DFT-LDA gives 4-layer GaSe with AbbA CaaC AccA CbbC stacking (registry given bottom first, anions in caps) (remark: not checked against measurements) a mean electrostatic potential at layer 2's atoms minus layer 1's (from the bottom) of 42.2 mV, a mean electrostatic potential at layer 3's atoms minus layer 2's (from the bottom) of 0.0 mV and a mean electrostatic potential at layer 4's atoms minus layer 3's (from the bottom) of -42.2 mV.